DFT results

Calculations on one impact of a neutral 25 eV Ar atom on Si(100)-(2×1), with one H on each dimer atom, after adding 2.5 HCl per nm² (incident along the normal, on a line that passes 0.89 Å from H 0.8 Å below the top and 0.40 Å from Si 2.1 Å below the top, slab at 0 K, depths below the host's highest atom, negative above it) with r²SCAN molecular dynamics (remark: one trajectory, not a mean) yield a distance from the projectile to its nearest atom (at 35.1 fs) of 1.69 Å, a distance from the projectile to its nearest atom (at 56.8 fs) of 2.48 Å, a distance from the projectile to its nearest atom (at 131.9 fs) of 2.78 Å, a distance from the projectile to its nearest atom (at 209.3 fs) of 2.48 Å, a distance from the projectile to its nearest atom (at 296.5 fs) of 3.20 Å and a distance from the projectile to its nearest atom (at 353.7 fs) of 3.76 Å.